At the r2SCAN+rVV10 level, CuTa3S6 [P63/mcm] shows a net moment of 0.0 μB/atom.
At the r2SCAN level, Co3Au3Zn2Ga4 [P4/mmm] shows a net moment of 0.0 μB/atom.
At the r2SCAN level, Zr2ZnGa2 [Fdd2] shows a net moment of 0.0 μB/atom.
At the r2SCAN level, BaCeAc₃O₇ [R3m, No. 160] shows a net moment of 0.0 μB/atom.
According to HSE06, LiNiO₂ [P2₁/c, No. 14] has a net moment of 0.0 μB/atom.
At the PBE level, Li₂ScCu₂Al [P4mm, No. 99] shows a net moment of 0.0 μB/atom.
At the r2SCAN level, MgAlSiN₃ [P2₁, No. 4] shows a net moment of 0.0 μB/atom.
At the r2SCAN level, K2CuF5 [P4/mmm] shows a net moment of 0.0 μB/atom.